Simulation summary

Crystal	Case	Theory	Remark	Result
low-density amorphous InGaZnO₄ (5.53 g/cm³)	In atom (bonded to 5 O; 2.52 Å from the defect) at an O vacancy holding one H (charge +1; as H on metal; the missing O was bonded to 1 In and 2 Zn; nearest metals Zn at 1.5 Å, Zn at 1.6 Å, In at 2.5 Å, Ga at 2.9 Å and Zn at 3.4 Å)	r2SCAN	such values missed their lab check, which had only other elements; a learned potential made the glass	¹¹⁵In NMR quadrupolar coupling parameter C_Q 149 MHz; asymmetry parameter η of the electric field gradient tensor 0.69
amorphous In-Ga-Zn-O (In:Ga:Zn = 5:1:6)	In atom (bonded to 5 O; to 6 O without the defect; 3.30 Å from the defect) at an O vacancy (charge 0; the missing O was bonded to 2 In and 1 Ga; nearest metals Ga at 1.5 Å, In at 1.8 Å, Zn at 3.2 Å, In at 3.3 Å and Zn at 3.4 Å)	r2SCAN	such values missed their lab check, which had only other elements; a learned potential made the glass; includes a lasting rearrangement of the glass	¹¹⁵In NMR quadrupolar coupling parameter C_Q -291 MHz; asymmetry parameter η of the electric field gradient tensor 0.70
amorphous In-Ga-Zn oxide (In:Ga:Zn = 2:1:2)	In atom (bonded to 6 O at 2.09 to 2.28 Å), defect-free, quenched sample 3	r²SCAN with semicore states	such values missed their lab check, which had only other elements; a learned potential made the glass	¹¹⁵In NMR quadrupolar coupling parameter C_Q -125 MHz
amorphous In-Zn-O with In:Zn = 5:1	In atom (bonded to 5 O; to 6 O without the defect; 2.49 Å from the defect) at an O vacancy holding one H (charge +1; as H on metal; the missing O was bonded to 3 In; nearest metals In at 2.1 Å, In at 2.3 Å, In at 2.5 Å, In at 3.1 Å and In at 3.2 Å)	r2SCAN	such values missed their lab check, which had only other elements; a learned potential made the glass; the sign means little, as η is near 1	¹¹⁵In NMR quadrupolar coupling parameter C_Q -237 MHz; asymmetry parameter η of the electric field gradient tensor 0.97
amorphous In-Ga-Zn-O (In:Ga:Zn = 5:1:3)	In atom (bonded to 5 O; to 6 O without the defect; 3.45 Å from the defect) at interstitial H (charge +1; as a hydroxyl; nearest metals Zn at 2.3 Å, Zn at 2.6 Å, In at 2.6 Å, In at 2.6 Å and Ga at 2.8 Å)	r2SCAN	such values missed their lab check, which had only other elements; a learned potential made the glass	¹¹⁵In NMR quadrupolar coupling parameter C_Q 139 MHz; asymmetry parameter η of the electric field gradient tensor 0.25
amorphous In-Ga-Zn-O (In:Ga:Zn = 2:1:1)	In atom (bonded to 6 O at 2.11 to 2.46 Å), no defects, quench #6	r2SCAN	such values missed their lab check, which had only other elements; a learned potential made the glass	¹¹⁵In NMR quadrupolar coupling parameter C_Q 223 MHz; asymmetry parameter η of the electric field gradient tensor 0.82
amorphous In-Ga-Zn-O (In:Ga:Zn = 1:2:1)	In atom (bonded to 6 O; 2.72 Å from the defect) at interstitial H (charge +1; as a hydroxyl; nearest metals Ga at 2.4 Å, Zn at 2.7 Å, In at 2.7 Å, Ga at 2.8 Å and In at 3.0 Å)	LAK on r²SCAN geometries	such values missed their lab check, which had only other elements; a learned potential made the glass	¹¹⁵In NMR quadrupolar coupling parameter C_Q 233 MHz
amorphous In-Ga-Zn oxide (In:Ga:Zn = 10:1:1)	In atom (bonded to 5 O and 1 H; to 6 O without the defect; 2.12 Å from the defect) at an O vacancy holding one H (charge +1; as H on metal; the missing O was bonded to 3 In; nearest metals In at 2.1 Å, In at 2.2 Å, In at 2.3 Å, In at 3.5 Å and In at 3.8 Å)	r2SCAN	such values missed their lab check, which had only other elements; a learned potential made the glass	¹¹⁵In NMR quadrupolar coupling parameter C_Q -85 MHz; asymmetry parameter η of the electric field gradient tensor 0.45
amorphous In-Zn-O with In:Zn = 1:1	In atom (bonded to 6 O; 3.74 Å from the defect) at an O vacancy (charge 0; the missing O was bonded to 1 In and 3 Zn; nearest metals Zn at 1.5 Å, Zn at 1.7 Å, Zn at 1.7 Å, Zn at 2.7 Å and In at 3.0 Å)	r2SCAN	such values missed their lab check, which had only other elements; a learned potential made the glass; it may ionize in a larger cell; includes a lasting rearrangement of the glass	¹¹⁵In NMR quadrupolar coupling parameter C_Q -140 MHz; asymmetry parameter η of the electric field gradient tensor 0.85
amorphous In-Ga-Zn-O (In:Ga:Zn = 3:1:2)	In atom (bonded to 5 O; 3.07 Å from the defect) at interstitial H (charge +1; as a hydroxyl; nearest metals Zn at 2.5 Å, In at 2.7 Å, Ga at 2.8 Å, Ga at 3.0 Å and In at 3.1 Å)	HSE06 on r²SCAN geometries	such values missed their lab check, which had only other elements; a learned potential made the glass; the structure isn't a minimum in HSE06	¹¹⁵In NMR quadrupolar coupling parameter C_Q 257 MHz
amorphous form of In₂O₃	In atom (bonded to 5 O at 2.08 to 2.18 Å), no defects, quench #2	HSE06 on r²SCAN geometries	such values missed their lab check, which had only other elements; a learned potential made the glass	¹¹⁵In NMR quadrupolar coupling parameter C_Q 281 MHz
amorphous In-Ga-Zn-O (In:Ga:Zn = 4:2:3)	In atom (bonded to 5 O and 1 H; to 5 O without the defect; 1.92 Å from the defect) at interstitial H (charge -1; as H on metal; nearest metals Zn at 1.6 Å, In at 1.9 Å, In at 2.4 Å, In at 3.1 Å and In at 3.2 Å)	r2SCAN	such values missed their lab check, which had only other elements; a learned potential made the glass; usually not the lowest form at this charge; includes a lasting rearrangement of the glass	¹¹⁵In NMR quadrupolar coupling parameter C_Q -59 MHz; asymmetry parameter η of the electric field gradient tensor 0.44
amorphous In-Ga-Zn-O (In:Ga:Zn = 2:2:1)	In atom (with a share of the trapped electrons; neighbours O at 2.13, 2.21, 2.25, 2.37 and 2.45 Å; nearest metal Ga at 2.59 Å; 3.74 Å from the defect) at interstitial H (charge -1; as a hydroxyl; nearest metals Zn at 2.3 Å, Zn at 2.4 Å, Ga at 2.7 Å, Zn at 2.7 Å and Ga at 2.7 Å)	HSE06 on r²SCAN geometries	such values missed their lab check, which had only other elements; a learned potential made the glass; the structure isn't a minimum in HSE06; metals trap two of the electrons, and in HSE06 such forms are almost never as stable as charge +1	¹¹⁵In NMR quadrupolar coupling parameter C_Q 306 MHz; asymmetry parameter η of the electric field gradient tensor 0.69
amorphous In-Ga-Zn-O (In:Ga:Zn = 1:1:4)	In atom (bonded to 5 O; to 6 O without the defect; 2.55 Å from the defect) at an O vacancy holding two H (charge 0; as two H on metals; the missing O was bonded to 1 In and 3 Zn; nearest metals Zn at 1.9 Å, Zn at 2.1 Å, Zn at 2.3 Å, In at 2.6 Å and Zn at 3.1 Å)	HSE06 on r²SCAN geometries	such values missed their lab check, which had only other elements; a learned potential made the glass	¹¹⁵In NMR quadrupolar coupling parameter C_Q 145 MHz
amorphous In-Ga-Zn-O (In:Ga:Zn = 3:1:1)	In atom (bonded to 5 O; 3.85 Å from the defect) at an O vacancy (charge 0; the missing O was bonded to 1 In and 3 Zn; nearest metals In at 1.2 Å, Zn at 2.0 Å, Zn at 2.4 Å, Zn at 2.8 Å and Zn at 3.3 Å)	LAK on r²SCAN geometries	such values missed their lab check, which had only other elements; a learned potential made the glass	¹¹⁵In NMR quadrupolar coupling parameter C_Q -100 MHz
amorphous In-Ga-Zn-O (In:Ga:Zn = 4:1:1)	In atom (bonded to 5 O; to 6 O without the defect; 2.65 Å from the defect) at an O vacancy (charge +2; the missing O was bonded to 3 In and 1 Zn; nearest metals In at 2.4 Å, In at 2.6 Å, Zn at 2.6 Å, In at 2.7 Å and In at 3.3 Å)	HSE06 on r²SCAN geometries	such values missed their lab check, which had only other elements; a learned potential made the glass	¹¹⁵In NMR quadrupolar coupling parameter C_Q 238 MHz